{"formula": "NiSi2", "sg": "Fm-3m, no. 225", "case": "isolated [100] nanowire with a diameter of 0.43 nm, made, 6 atoms/cell, cell formula Ni2Si4, 300 K, I ∥ wire axis", "xc": "RPBE on rescaled r²SCAN geometries", "remark": "not checked against measurements; partly reconstructed from the ideal cut; gapped, so only thermal carriers conduct and the value is very unsure", "ballistic conductance [G₀]": 0.278, "ballistic conductance per cross-sectional area [×10¹⁵ S/m²]": 0.144, "ratio to the bulk's ballistic conductance per area": 0.253, "ratio to the bulk's conductivity (at the same constant relaxation time)": 0.0972}
{"formula": "RhAl", "sg": "Pm-3m", "case": "free-standing 0.95 nm diameter [100] nanowire, 16 atoms per repeat, as Al8Rh8, 300 K, current along the wire", "xc": "r2SCAN", "remark": "not checked against measurements", "ballistic conductance (Fermi level shifted by -0.2 eV) [G₀]": 8.90, "ballistic conductance (Fermi level shifted by -0.1 eV) [G₀]": 8.60, "ballistic conductance (Fermi level shifted by +0.1 eV) [G₀]": 6.31, "ballistic conductance (Fermi level shifted by +0.2 eV) [G₀]": 5.85}